Relaxed structures from a DFT study of interstitial Ca at the 90° Shockley partial in Si (Fd-3m)

They can include metastable forms and reference structures, such as a clean host or a free molecule. Learned potentials proposed many of the starting structures, and made any amorphous part.

The defect in the dipole's cell (CaSi576, charge +2), relaxed in r2SCAN:
577
Lattice="18.8602 -18.9094 0.0129 21.0645 18.9094 -0.0214 0 0 15.3992" pbc="T T T"
Si 19.655 -16.146 0.019
Si 21.841 -15.346 0.019
Si 15.081 -12.978 0.016
Si 21.743 -12.99 0.014
Si 17.303 -12.192 0.017
Si 23.927 -12.163 0.013
Si 10.549 -9.864 0.015
Si 17.261 -9.829 0.014
Si 23.894 -9.822 0.01
Si 19.485 -9.049 0.013
Si 19.508 -6.69 0.014
Si 26.113 -6.705 0.005
Si 8.26 -5.887 0.009
Si 15.066 -5.894 0.006
Si 21.733 -5.903 0.014
Si 28.327 -5.94 0.029
Si 28.365 -3.597 0.044
Si 34.82 -3.643 0.007
Si 15.161 -3.528 0.005
Si 21.82 -3.545 0.02
Si 3.687 -2.76 0.018
Si 17.433 -2.753 0.007
Si 24.047 -2.755 0.023
Si 17.732 -0.404 0.015
Si 1.106 0.402 0.034
Si 19.97 0.402 -0.001
Si 34.583 0.432 0.002
Si 7.345 2.788 0.001
Si 20.256 2.751 0.008
Si 34.031 2.752 0.031
Si 13.745 2.897 0.017
Si 29.331 3.422 0.046
Si 22.505 3.546 0.009
Si 15.954 3.608 0.008
Si 36.248 3.572 0.007
Si 29.364 5.823 0.019
Si 16.016 5.943 0.01
Si 22.616 5.903 0.005
Si 31.609 6.643 -0.001
Si 18.225 6.714 0.002
Si 24.861 6.676 0.008
Si 24.894 9.043 0.003
Si 11.641 9.059 -0.007
Si 18.249 9.061 0.002
Si 13.845 9.822 0.024
Si 20.457 9.849 -0.003
Si 27.129 9.823 0.013
Si 20.427 12.204 -0.005
Si 27.105 12.199 0
Si 16.019 12.93 -0.015
Si 22.636 12.993 -0.007
Si 22.544 15.351 -0.01
Si 18.114 16.137 -0.016
Si 3.366 -0.4 0.082
Si 7.637 0.426 0.07
Si 13.823 12.156 0.062
Si 30.579 -2.852 0.168
Si 13.349 0.615 0.264
Si 31.146 -0.617 0.664
Si 11.137 0.616 1.255
Si 33.341 -0.609 1.672
Si 11.717 -3.424 1.805
Si 10.581 2.867 1.76
Si 16.341 -16.137 1.942
Si 18.541 -15.338 1.943
Si 18.43 -12.982 1.938
Si 25.027 -12.961 1.923
Si 13.902 -12.247 1.939
Si 20.637 -12.195 1.937
Si 13.893 -9.856 1.931
Si 20.596 -9.84 1.934
Si 27.184 -9.822 1.909
Si 16.132 -9.058 1.94
Si 29.401 -9.1 1.927
Si 9.43 -9.042 1.941
Si 22.803 -9.043 1.936
Si 29.394 -6.781 1.936
Si 16.16 -6.683 1.943
Si 22.824 -6.694 1.935
Si 9.435 -6.638 1.929
Si 18.405 -5.905 1.941
Si 25.039 -5.913 1.93
Si 11.685 -5.823 1.869
Si 25.122 -3.562 1.935
Si 4.839 -3.54 1.947
Si 18.501 -3.541 1.946
Si 33.741 -2.897 1.933
Si 14.052 -2.699 1.909
Si 20.748 -2.748 1.941
Si 21.028 -0.397 1.922
Si 27.608 -0.435 1.903
Si 23.296 0.395 1.88
Si 37.74 0.412 1.922
Si 23.614 2.742 1.924
Si 4.086 2.76 1.933
Si 16.966 2.759 1.938
Si 32.733 3.403 1.94
Si 25.908 3.494 1.924
Si 6.235 3.607 1.905
Si 19.191 3.55 1.935
Si 12.714 3.731 1.922
Si 32.724 5.815 1.923
Si 19.296 5.905 1.929
Si 25.987 5.869 1.924
Si 12.736 6.037 1.932
Si 14.949 6.74 1.934
Si 21.521 6.698 1.929
Si 8.344 6.765 1.863
Si 28.268 9.024 1.936
Si 14.953 9.068 1.945
Si 21.557 9.057 1.926
Si 17.152 9.847 1.927
Si 23.782 9.843 1.926
Si 17.122 12.19 1.927
Si 23.759 12.207 1.922
Si 19.314 12.987 1.919
Si 25.983 13.003 1.925
Si 19.219 15.337 1.912
Si 21.405 16.142 1.912
Si 21.105 18.502 1.927
Si 31.586 -6.015 2.022
Si 27.34 -2.789 1.968
Si 7.061 -2.71 1.955
Si 14.528 -0.371 2.01
Si 4.497 0.414 1.998
Si 16.745 0.405 1.963
Si 30.387 2.649 2.032
Si 28.25 6.623 1.959
Si 31.567 -3.691 2.095
Si 6.805 -0.342 2.106
Si 29.809 0.345 2.319
Si 11.236 -0.343 3.461
Si 34.266 0.349 3.664
Si 9.473 3.682 3.695
Si 26.086 -9.073 3.84
Si 12.775 -9.028 3.847
Si 12.789 -6.629 3.825
Si 10.658 -2.65 3.753
Si 24.288 -0.405 3.831
Si 36.581 -0.415 3.779
Si 1.132 0.409 3.838
Si 26.507 0.372 3.789
Si 33.998 2.715 3.825
Si 13.686 2.784 3.828
Si 36.223 3.54 3.833
Si 22.628 5.906 3.85
Si 9.452 6.006 3.765
Si 24.875 6.682 3.847
Si 18.239 9.039 3.848
Si 24.912 9.057 3.846
Si 20.418 12.193 3.845
Si 27.149 12.246 3.846
Si 22.625 12.982 3.844
Si 22.525 15.337 3.837
Si 18.115 16.148 3.833
Si 19.662 -16.143 3.866
Si 21.846 -15.339 3.868
Si 15.071 -13.003 3.857
Si 21.74 -12.99 3.862
Si 17.295 -12.208 3.86
Si 23.931 -12.194 3.858
Si 10.547 -9.865 3.863
Si 23.888 -9.852 3.856
Si 17.262 -9.844 3.859
Si 19.487 -9.058 3.859
Si 19.514 -6.699 3.858
Si 26.085 -6.746 3.852
Si 28.299 -6.045 3.856
Si 15.049 -5.866 3.865
Si 21.737 -5.904 3.858
Si 8.323 -5.808 3.863
Si 28.32 -3.739 3.868
Si 34.828 -3.617 3.871
Si 15.118 -3.49 3.871
Si 21.835 -3.55 3.856
Si 8.313 -3.393 3.853
Si 3.662 -2.77 3.862
Si 24.061 -2.758 3.854
Si 17.408 -2.738 3.87
Si 3.356 -0.408 3.866
Si 17.715 -0.39 3.926
Si 13.43 0.427 3.901
Si 19.985 0.402 3.88
Si 26.983 2.699 3.882
Si 20.268 2.753 3.858
Si 7.301 2.891 3.856
Si 22.52 3.543 3.85
Si 15.901 3.557 3.858
Si 29.358 5.822 3.916
Si 15.993 5.909 3.859
Si 31.607 6.642 3.854
Si 18.207 6.69 3.852
Si 11.643 6.772 3.852
Si 11.636 9.091 3.859
Si 13.854 9.814 3.877
Si 20.447 9.837 3.851
Si 27.152 9.853 3.855
Si 13.84 12.136 3.908
Si 16.018 12.951 3.858
Si 30.452 -2.87 4.025
Si 29.321 3.424 3.979
Si 7.713 0.601 4.122
Si 29.907 -0.62 4.534
Si 9.914 0.607 5.124
Si 27.693 -0.615 5.531
Si 10.449 2.851 5.628
Si 11.707 -3.434 5.739
Si 33.415 -0.433 5.679
Si 37.741 0.405 5.68
Si 8.359 6.746 5.714
Si 21.136 18.51 5.73
Si 16.319 -16.148 5.779
Si 18.525 -15.35 5.788
Si 18.421 -12.992 5.787
Si 25.026 -12.946 5.796
Si 13.946 -12.198 5.78
Si 20.629 -12.205 5.787
Si 20.586 -9.85 5.786
Si 13.915 -9.824 5.769
Si 27.191 -9.831 5.76
Si 22.793 -9.06 5.78
Si 29.396 -9.07 5.794
Si 9.429 -9.048 5.79
Si 16.15 -9.043 5.781
Si 16.175 -6.677 5.778
Si 22.808 -6.715 5.783
Si 29.391 -6.749 5.8
Si 9.433 -6.648 5.786
Si 31.595 -6.008 5.839
Si 18.419 -5.903 5.781
Si 25.018 -5.945 5.776
Si 11.679 -5.832 5.763
Si 4.824 -3.557 5.777
Si 25.075 -3.611 5.781
Si 18.519 -3.544 5.78
Si 27.284 -2.895 5.767
Si 33.696 -2.793 5.76
Si 7.032 -2.713 5.769
Si 14.011 -2.693 5.819
Si 20.766 -2.748 5.779
Si 21.058 -0.399 5.794
Si 4.334 0.408 5.818
Si 16.582 0.412 5.848
Si 23.298 0.405 5.778
Si 4.089 2.772 5.78
Si 16.952 2.753 5.786
Si 23.597 2.754 5.785
Si 19.186 3.545 5.779
Si 25.873 3.525 5.786
Si 32.862 3.525 5.775
Si 6.244 3.629 5.8
Si 12.66 3.584 5.755
Si 12.704 5.929 5.762
Si 19.294 5.903 5.778
Si 25.973 5.891 5.783
Si 32.788 5.895 5.771
Si 14.915 6.695 5.785
Si 21.522 6.69 5.775
Si 28.229 6.658 5.813
Si 14.937 9.034 5.797
Si 21.556 9.049 5.773
Si 28.26 9.045 5.789
Si 17.145 9.812 5.775
Si 23.782 9.831 5.772
Si 17.127 12.152 5.764
Si 23.754 12.196 5.767
Si 19.31 12.985 5.768
Si 25.976 12.988 5.769
Si 19.223 15.342 5.758
Si 21.413 16.146 5.763
Si 31.575 -3.686 5.888
Si 6.538 -0.377 5.881
Si 14.261 -0.332 5.948
Si 30.64 2.692 5.888
Si 31.243 0.389 6.164
Si 9.819 -0.374 7.309
Si 26.775 0.328 7.547
Si 34.619 0.442 7.464
Si 34.823 -3.653 7.633
Si 10.408 -2.683 7.596
Si 24.444 -0.414 7.647
Si 36.79 -0.406 7.638
Si 9.468 3.673 7.587
Si 9.443 5.995 7.641
Si 19.656 -16.146 7.713
Si 21.842 -15.345 7.716
Si 15.083 -12.979 7.711
Si 21.744 -12.989 7.712
Si 17.304 -12.192 7.714
Si 23.928 -12.162 7.711
Si 10.55 -9.864 7.717
Si 17.262 -9.829 7.711
Si 23.895 -9.82 7.708
Si 12.785 -9.05 7.696
Si 19.487 -9.049 7.71
Si 26.103 -9.042 7.685
Si 12.811 -6.665 7.674
Si 19.511 -6.689 7.711
Si 26.117 -6.702 7.7
Si 8.26 -5.886 7.71
Si 15.066 -5.894 7.705
Si 21.737 -5.902 7.707
Si 28.332 -5.936 7.717
Si 28.372 -3.59 7.724
Si 8.187 -3.513 7.698
Si 15.161 -3.528 7.704
Si 21.83 -3.543 7.707
Si 3.689 -2.76 7.716
Si 17.433 -2.753 7.705
Si 24.06 -2.753 7.693
Si 17.732 -0.403 7.713
Si 1.109 0.402 7.718
Si 19.969 0.402 7.695
Si 27.024 2.689 7.674
Si 34.036 2.746 7.698
Si 7.345 2.787 7.7
Si 20.256 2.751 7.708
Si 13.745 2.897 7.717
Si 22.506 3.546 7.708
Si 15.953 3.608 7.708
Si 36.251 3.569 7.697
Si 29.366 5.825 7.726
Si 16.016 5.943 7.71
Si 22.616 5.904 7.705
Si 31.611 6.644 7.698
Si 11.646 6.736 7.683
Si 18.225 6.715 7.705
Si 24.861 6.676 7.708
Si 24.894 9.043 7.703
Si 11.64 9.058 7.69
Si 18.248 9.061 7.706
Si 13.846 9.816 7.724
Si 20.457 9.849 7.698
Si 27.129 9.824 7.714
Si 13.825 12.149 7.746
Si 20.427 12.204 7.693
Si 27.105 12.2 7.7
Si 16.022 12.923 7.681
Si 22.636 12.993 7.693
Si 22.545 15.351 7.688
Si 18.115 16.137 7.683
Si 30.589 -2.844 7.841
Si 3.368 -0.4 7.775
Si 7.637 0.425 7.77
Si 29.335 3.424 7.751
Si 13.349 0.615 7.964
Si 31.182 -0.604 8.356
Si 11.137 0.616 8.955
Si 33.521 -0.561 9.2
Si 11.717 -3.425 9.505
Si 10.581 2.867 9.46
Si 16.345 -16.128 9.634
Si 18.546 -15.335 9.639
Si 18.432 -12.98 9.636
Si 25.025 -12.964 9.622
Si 13.905 -12.249 9.635
Si 20.638 -12.195 9.635
Si 13.893 -9.857 9.628
Si 20.593 -9.841 9.632
Si 27.178 -9.828 9.607
Si 16.132 -9.058 9.638
Si 29.397 -9.108 9.626
Si 9.431 -9.044 9.643
Si 22.8 -9.047 9.634
Si 29.38 -6.788 9.629
Si 16.161 -6.683 9.641
Si 22.818 -6.698 9.632
Si 9.435 -6.639 9.63
Si 18.407 -5.905 9.638
Si 25.033 -5.922 9.624
Si 11.685 -5.824 9.569
Si 25.093 -3.569 9.619
Si 4.839 -3.538 9.646
Si 18.505 -3.541 9.641
Si 33.75 -2.936 9.572
Si 27.306 -2.8 9.633
Si 14.053 -2.699 9.608
Si 20.754 -2.75 9.631
Si 27.603 -0.45 9.596
Si 21.032 -0.399 9.613
Si 23.302 0.392 9.562
Si 37.759 0.426 9.591
Si 23.614 2.74 9.621
Si 4.083 2.758 9.632
Si 16.965 2.759 9.638
Si 32.744 3.385 9.625
Si 19.191 3.55 9.635
Si 25.909 3.49 9.617
Si 6.233 3.605 9.604
Si 12.713 3.731 9.622
Si 32.727 5.805 9.618
Si 19.296 5.905 9.63
Si 25.987 5.867 9.623
Si 12.735 6.038 9.631
Si 14.95 6.739 9.635
Si 21.52 6.698 9.629
Si 8.343 6.76 9.561
Si 28.268 9.026 9.638
Si 14.955 9.067 9.645
Si 21.557 9.058 9.626
Si 23.782 9.844 9.625
Si 17.152 9.852 9.631
Si 17.121 12.198 9.627
Si 23.759 12.209 9.622
Si 19.315 12.988 9.619
Si 25.982 13.005 9.625
Si 19.223 15.337 9.607
Si 21.408 16.145 9.61
Si 21.116 18.505 9.613
Si 31.586 -6.055 9.72
Si 7.061 -2.709 9.655
Si 14.528 -0.371 9.71
Si 4.491 0.413 9.698
Si 16.744 0.405 9.662
Si 30.393 2.633 9.739
Si 28.25 6.625 9.66
Si 31.505 -3.738 9.774
Si 6.801 -0.342 9.806
Si 29.809 0.318 10.039
Si 11.235 -0.343 11.161
Ca 32.205 -1.372 11.394
Si 34.427 0.426 11.364
Si 9.472 3.682 11.395
Si 26.067 -9.103 11.541
Si 12.775 -9.031 11.546
Si 12.789 -6.631 11.524
Si 10.659 -2.649 11.453
Si 24.268 -0.408 11.522
Si 36.672 -0.405 11.483
Si 1.121 0.408 11.542
Si 26.483 0.377 11.468
Si 13.686 2.784 11.528
Si 34.023 2.758 11.525
Si 22.519 3.542 11.546
Si 36.248 3.563 11.533
Si 22.627 5.905 11.548
Si 9.451 6.006 11.464
Si 24.874 6.682 11.545
Si 18.239 9.041 11.549
Si 24.911 9.058 11.545
Si 20.418 12.194 11.545
Si 27.149 12.248 11.545
Si 22.625 12.984 11.544
Si 22.526 15.341 11.537
Si 18.125 16.151 11.53
Si 19.657 -16.144 11.567
Si 21.842 -15.344 11.569
Si 15.08 -12.987 11.557
Si 21.734 -12.997 11.562
Si 17.303 -12.201 11.56
Si 23.924 -12.207 11.557
Si 10.548 -9.873 11.562
Si 23.87 -9.87 11.556
Si 17.264 -9.839 11.558
Si 19.488 -9.057 11.558
Si 26.044 -6.785 11.553
Si 19.511 -6.698 11.557
Si 28.26 -6.119 11.561
Si 15.05 -5.868 11.564
Si 21.734 -5.906 11.557
Si 8.323 -5.807 11.563
Si 28.103 -3.829 11.57
Si 21.827 -3.552 11.553
Si 34.823 -3.592 11.569
Si 15.12 -3.491 11.57
Si 8.313 -3.392 11.553
Si 3.662 -2.768 11.562
Si 24.051 -2.762 11.55
Si 17.412 -2.74 11.568
Si 3.349 -0.407 11.568
Si 17.716 -0.391 11.623
Si 13.43 0.427 11.601
Si 19.987 0.4 11.574
Si 26.978 2.7 11.58
Si 20.268 2.751 11.556
Si 7.3 2.891 11.556
Si 15.901 3.556 11.558
Si 29.358 5.819 11.615
Si 15.993 5.908 11.56
Si 31.61 6.63 11.553
Si 18.207 6.691 11.553
Si 11.643 6.772 11.553
Si 11.635 9.092 11.56
Si 13.856 9.809 11.579
Si 20.447 9.839 11.551
Si 27.151 9.855 11.554
Si 13.844 12.132 11.613
Si 16.015 12.964 11.56
Si 29.319 3.418 11.676
Si 30.211 -3.063 11.782
Si 7.71 0.601 11.822
Si 29.721 -0.664 12.311
Si 9.912 0.607 12.823
Si 27.556 -0.623 13.272
Si 10.449 2.851 13.328
Si 11.708 -3.435 13.438
Si 37.744 0.419 13.42
Si 8.359 6.744 13.415
Si 21.136 18.513 13.447
Si 16.319 -16.136 13.489
Si 18.527 -15.347 13.492
Si 18.42 -12.99 13.49
Si 25.025 -12.947 13.497
Si 13.945 -12.203 13.483
Si 20.628 -12.207 13.489
Si 20.58 -9.853 13.488
Si 13.913 -9.827 13.47
Si 27.189 -9.833 13.462
Si 9.429 -9.051 13.488
Si 22.787 -9.068 13.482
Si 29.398 -9.07 13.497
Si 16.149 -9.045 13.482
Si 16.174 -6.678 13.478
Si 22.794 -6.723 13.486
Si 29.39 -6.746 13.511
Si 9.434 -6.649 13.484
Si 25.003 -5.961 13.483
Si 31.603 -6.008 13.542
Si 18.417 -5.904 13.482
Si 11.679 -5.832 13.462
Si 4.823 -3.556 13.478
Si 25.018 -3.626 13.499
Si 18.519 -3.545 13.481
Si 27.218 -2.918 13.511
Si 33.727 -2.772 13.513
Si 7.031 -2.712 13.469
Si 14.013 -2.694 13.518
Si 20.767 -2.75 13.482
Si 21.052 -0.401 13.493
Si 33.549 -0.325 13.494
Si 4.329 0.407 13.52
Si 16.584 0.41 13.547
Si 23.289 0.406 13.476
Si 4.087 2.771 13.482
Si 16.953 2.752 13.485
Si 23.592 2.754 13.483
Si 19.187 3.542 13.478
Si 25.866 3.527 13.484
Si 32.861 3.504 13.49
Si 6.243 3.628 13.5
Si 12.66 3.584 13.454
Si 12.704 5.929 13.463
Si 19.294 5.901 13.477
Si 25.971 5.892 13.48
Si 32.787 5.882 13.475
Si 14.916 6.695 13.485
Si 21.522 6.689 13.474
Si 28.228 6.659 13.51
Si 14.938 9.035 13.5
Si 21.557 9.049 13.472
Si 28.259 9.045 13.486
Si 17.143 9.819 13.472
Si 23.782 9.832 13.471
Si 17.124 12.163 13.467
Si 23.754 12.197 13.466
Si 19.311 12.987 13.468
Si 25.975 12.989 13.468
Si 19.224 15.343 13.462
Si 21.413 16.148 13.463
Si 31.562 -3.678 13.609
Si 6.535 -0.377 13.582
Si 14.263 -0.332 13.647
Si 30.631 2.666 13.578
Si 31.227 0.348 13.863
Si 9.819 -0.374 15.007
Si 10.408 -2.683 15.295
Si 26.723 0.345 15.291
Si 9.469 3.674 15.287
Si 9.443 5.996 15.342
Si 12.784 -9.051 15.397
Si 26.102 -9.044 15.387
Si 12.811 -6.666 15.374
Si 8.187 -3.514 15.396
Si 24.413 -0.413 15.357
Si 36.77 -0.406 15.369
Si 27.015 2.7 15.373
Si 11.647 6.737 15.383
